First-principles data

With vdW-DF3-opt2, we obtain for orthorhombic Cs3AgF4 (Immm, #71) an energy of formation of -2.38 eV/atom.